Computed values

Mn solute in cubic TiRu (Pm-3m) (rich limits set by the pure elements or spontaneous vacancies, ignoring other compounds) was studied in PBEsol on r2SCAN geometries (remark: the same calculation in r2SCAN missed its lab check; may not be converged with the cell's size; this route is in doubt), where its Q (V_Ti mechanism, equilibrium, Ru-rich, from the most stable site) equals 5.00 eV and its equilibrium E_a for Ti-vacancy-assisted diffusion from the ground-state site, Ti-rich equals 9.14 eV. Ir solute in orthorhombic TiSi (Pnma) (rich limits set by the pure elements or spontaneous vacancies, ignoring other compounds) was studied in RPBE on r2SCAN geometries (remark: the same calculation in r2SCAN missed its lab check), where its equilibrium E_a for Ti-vacancy-assisted diffusion from the ground-state site, Ti-rich equals 8.16 eV and its Q (V_Ti mechanism, equilibrium, Si-rich, from the most stable site) equals 4.18 eV.